When tetragonal Mg2Au3Bi (P4/mmm, No. 123) is calculated with r2SCAN, the cell length a is 3.332 Å and the lattice parameter c is 10.68 Å.
We ran r2SCAN on substitutional germanium on the vanadium site in D022 VAl3 (1 in 9) and found that its DOS within ~0.4 eV of E_F is 0.381 states/eV per atom.
When substitutional indium on the hafnium site (10-fold site) in tetragonal Hf3Te2 (I4/mmm, No. 139) (1 in 15) is calculated with r2SCAN+rVV10, the ΔE_sub is 0.98 eV.
We ran PBEsol on a (110) film of Ni2AgSi (about 8 Å thick (on the ordered crystal's own axes), with Cu for the outermost Ag) and found that its mean distance to the closest neighbouring atom is 2.351 Å, its thickness between the outermost atoms is 5.928 Å and its substituent–host nearest-neighbor distance in the film is 2.553 Å.
We ran r2SCAN+rVV10 on an atomically thin sheet of tetragonal V3S2 (I4/mmm, No. 139) (1 layer) and found that its energy of cleavage is 0.52 J/m2.
When hexagonal SrRhAs(11-20) (P6_3/mmc, No. 194) (8.3 Å film) is calculated with PBEsol, the DOS within ~0.2 eV of E_F is 0.648 states/eV per atom.
We ran r2SCAN on tetragonal Mn2Fe4Pt3Ni3 (P4mm, No. 99) and found that its formation energy from the elements is -0.26 eV atom⁻¹.
When substitutional silver on the aluminum site in B2 NiAl (1 in 16) is calculated with LAK (remark: doubtful: it includes the strain energy of another functional's geometry), the ΔE_sub is 2.28 eV.
When a neutral Sc-on-Pt antisite (11-fold site) in ScPt5P (P4/mmm) (28-atom cell, from the pure elements) is calculated with PET-MAD-S 1.6 (machine-learned potential), the formation energy is -1.31 eV.
When substitutional chlorine on the sulfur site in a sheet of SrS2O6 (25% Cl) is calculated with HSE06, the computed maximum bandgap in the neighbourhood of the Fermi energy is 2.706 eV, the computed E_LUMO − E_HOMO is 2.706 eV, the net spin magnetisation per cell is 1 μB and the largest on-site spin moment is 0.168 μB.
We ran BEEF-vdW on a neutral vacant tantalum site (site 6 of 7) in trigonal ordered Ta1.75Nb0.25N (P3m1, No. 156) (48-atom cell, from the pure elements) (remark: doubtful: it includes the strain energy of another functional's geometry) and found that its formation energy is 2.20 eV.
When substitutional ruthenium on the aluminum site (site 1 of 3) in h-TiAl2 (1 in 24) is calculated with r2SCAN, the DOS within ~0.4 eV of E_F is 0.511 states/eV per atom.
When substitutional zinc on the aluminum site in beta-Mn-type Mo3Al2C (1 in 16) is calculated with PBEsol (remark: doubtful: the cells may differ in a second way, such as a distortion that only some of them made, so their differences needn't come from the stated change), the ΔE_sub is 0.09 eV.
We ran r2SCAN on cubic Fr2NbBr6(111) (Fm-3m, No. 225) (12.4 Å film) and found that its DOS within ~0.2 eV of E_F is 1.391 states/eV per atom.
When orthorhombic YPdAs(100) (Pnma, No. 62) (13.9 Å film) is calculated with r2SCAN+D3(BJ)-ATM, the vacuum work function is 2.55 eV.
When monoclinic NbPt6Ni2 (C2/m, No. 12) is calculated with PBEsol (remark: without LO-TO splitting), the highest Γ-point phonon frequency is 232 cm-1.